{"formula": "initially clean Si(100)-p(2×2) (asymmetric dimers) with 1.7 Cl/nm² added", "case": "recoil ejection of SiCl from the surface, recoil group: whole SiCl, direction: outward normal, Si-Si bonds to surface: 3, depth of group's Si below highest atom: 1.93 Å, cell: 1.18 nm², temperature: 0 K", "xc": "DFT (r2SCAN)", "remark": "this method missed its lab check on differences between elements' cohesive energies", "neutral SiCl removal energy at frozen geometry [eV]": 6.02}
{"formula": "slab of Si₀.₅Ge₀.₅(100)-(2×1) with one Cl at each end of every surface dimer", "case": "recoil ejection of SiCl from the surface, kick along the outward normal to the group SiCl as a whole, which has 1 Si-Si and 2 Si-Ge bonds to the surface and whose Si lies 2.05 Å below the highest atom, 1.22 nm² cell at 0 K", "xc": "HSE06 on r²SCAN geometries", "remark": "not checked against measurements", "neutral SiCl removal energy at frozen geometry [eV]": 5.83}
{"formula": "H/Cu(111) at a coverage of 6.1 atoms/nm²", "case": "recoil ejection of H from the surface, outermost H atom with 3 H-Cu bonds to the surface, recoil along the outward surface normal, 0.66 nm² cell, 0 K", "xc": "RPBE on r²SCAN geometries", "remark": "the same calculation in r2SCAN missed its lab check on differences between elements' cohesive energies", "neutral H removal energy at frozen geometry [eV]": 2.40}
{"formula": "rearranged form of amorphous Si3N4 with NH2 and NH, then modified (added HCl: 5.2 per nm²)", "case": "recoil ejection of NH4 from the surface, kick along the outward normal to the group NH4 as a whole, which has no covalent bonds to the surface and whose N lies 1.01 Å below the highest atom, 1.16 nm² cell at 0 K", "xc": "HSE06 on r²SCAN geometries", "remark": "not checked against measurements; it's an ion on the surface but leaves neutral, so this includes moving an electron; a learned potential made the glass", "neutral NH₄ removal energy at frozen geometry [eV]": 5.72}
{"formula": "F/TiN(100) at a coverage of 11.2 atoms/nm² on the initially bare surface", "case": "recoil ejection of F from the surface, 0.71 nm² slab at 0 K, outermost F launched along the outward normal, 1 bond to substrate Ti", "xc": "RPBE on r²SCAN geometries", "remark": "not checked against measurements", "neutral F removal energy at frozen geometry [eV]": 5.21}
{"formula": "α-quartz SiO2(0001) with 9.7 geminal silanols per nm², then modified (added HF: 0.7 per nm²)", "case": "recoil ejection of F from the surface, PKA: F with 1 F–Si bond to the surface, depth from topmost atom: 2.44 Å, direction: outward normal, cell: 1.44 nm², temperature: 0 K", "xc": "r²SCAN+rVV10 on r²SCAN geometries", "remark": "not checked against measurements", "neutral F removal energy at frozen geometry [eV]": 7.15}
{"formula": "initially bare Ru(0001), then modified (added O: 4.0 per nm²)", "case": "recoil ejection of O from the surface, kick along the outward normal to the O atom, which has 3 O-Ru bonds to the surface and is outermost, 0.76 nm² cell at 0 K", "xc": "PBEsol on r²SCAN geometries", "remark": "the same calculation in r2SCAN missed its lab check on differences between elements' cohesive energies", "neutral O removal energy at frozen geometry [eV]": 6.84}
{"formula": "bare amorphous HfO2", "case": "recoil ejection of O from the surface, outermost O atom with 2 O-Hf bonds to the surface, recoil along the outward surface normal, 1.19 nm² cell, 0 K", "xc": "HSE06 on r²SCAN geometries", "remark": "not checked against measurements; a learned potential made the glass", "neutral O removal energy at frozen geometry [eV]": 9.27}